DFT results

trigonal Hf2ZrCN2(10-10) slab (P-3m1), 11.2 Å film
functional: GGA-PBEsol
mean distance to the nearest neighbour: 2.161 Å
distance between the film's outermost nuclei: 9.835 Å
shortest distance between two atoms: 2.017 Å

CoSi2, (110) film, about 11 Å thick, with Cu for the outermost Si
functional: GGA-PBEsol
mean distance to the nearest neighbour: 2.254 Å
height between the outermost atoms: 9.315 Å
distance from a replaced site to the nearest atom of the rest of the film: 2.302 Å